crystal, case, method, remark, result
coherently strained Ru film on fcc-Co(111), 1-ML overlayer, r²SCAN+rVV10, -, "WF 5.39 eV; minimum first-layer–substrate Co distance 2.56 Å; first-layer Bader charge per atom -0.13 e; layer-resolved Hirshfeld spin moment per atom of the top layer, absolute value 0.01 μB; d-band center of the topmost atomic layer (EF = 0) -1.86 eV"
amorphous 1:1:4 indium-gallium-zinc oxide, "In atom (with a share of the trapped electrons; neighbours O at 2.06, 2.06, 2.12 and 2.23 Å; nearest metal Zn at 2.82 Å; 1.92 Å from the defect) at an O vacancy (charge 0; the missing O was bonded to 1 In and 3 Zn; nearest metals Zn at 1.5 Å, Zn at 1.7 Å, In at 1.9 Å, Zn at 2.5 Å and Zn at 3.6 Å)", r2SCAN, "such values missed their lab check, which had only other elements; a learned potential made the glass", C_Q(¹¹⁵In) -205 MHz; asymmetry parameter of the nuclear quadrupole interaction 0.42